DFT results

| Crystal | Case | Method | Remark | Change in specific resistance relative to the clean grain boundary [fΩ m²] | Resistance-area product [fΩ m²] | Average reflection probability R [%] | Area-normalized Landauer conductance [×10¹⁵ S/m²] |
|---|---|---|---|---|---|---|---|
| fcc Cu Σ7 (111) twist boundary with H | interstitial, 2.58 solute atoms per nm² | r²SCAN + Landauer transport | this method missed its lab check on pure metals' clean boundaries; the solute changed the boundary's structure; may not be converged | 0.021 | 0.125 | 12.3 | 0.9787 |
| Ta replacing Sc at the Σ = 3 (112)[1$\bar{1}$0] symmetrical tilt grain boundary in Cu3Au-type Al$_3$Sc | 1.22 solute atoms per nm² | LAK + Landauer transport | the same calculation in r2SCAN missed its lab check on pure metals' clean boundaries; may not be converged | 0.080 | 1.85 | 50.9 | 0.2754 |
| P substituting for Al at the Σ5 (310)[001] symmetric tilt grain boundary in θ-CuAl2 | 2.2 solute atoms per nm² | LAK + Landauer transport | the same calculation in r2SCAN missed its lab check on pure metals' clean boundaries; may include another fault beside the boundary; may not be converged | 0.233 | 0.757 | 40.8 | 0.5385 |
| nitrogen-containing Σ = 3 (110) twist boundary in body-centred cubic W | interstitial, 4.69 solute atoms per nm² | PBEsol with spin–orbit coupling + Landauer transport | the same calculation in r2SCAN missed its lab check on pure metals' clean boundaries; the functionals differ widely on the added resistance; may not be converged | 0.020 | 1.66 | 55.5 | 0.3339 |
| W substituted for Ti at the (131) twin boundary in TiSi$_2$ (C54 structure) | 1.37 solute atoms per nm², with a the shortest axis and c the longest | r²SCAN + Landauer transport | this method missed its lab check on pure metals' clean boundaries; the solute hardly binds there; the solute's site lies off the boundary plane; may not be converged | 0.27 | 2.21 | 57.9 | 0.2623 |
| Cu at the Σ9 (221)[1$\bar{1}$0] symmetric tilt grain boundary in fcc Ir | substituting for Ir, 1.13 solute atoms per nm² | r²SCAN + Landauer transport | this method missed its lab check on pure metals' clean boundaries; may not be converged | 0.013 | 0.647 | 55.9 | 0.8635 |